First-principles data

crystal  space group  theory  remark  magnetization M [μ_B/atom]
K$_4$CuAlTe$_4$  #23  r²SCAN+rVV10  -  0.0
Co(OH)2  C2/m  r2SCAN  -  0.0
V₂WBr₁₂  P3̄1m  r²SCAN+U+rVV10  the magnetic order is undecided  0.3
orthorhombic CuGeO$_3$  -  rev-vdW-DF2  -  0.0